{"compound": "MnFe₅Al₃", "space_group": "Fmm2, no. 42", "method": "DFT-PBEsol", "remark": "doubtful: the cell and its end members may not have kept one structure", "mixing enthalpy with respect to I4/mmm Mn₂Al and I4/mmm Fe₂Al [meV per atom]": 1.600}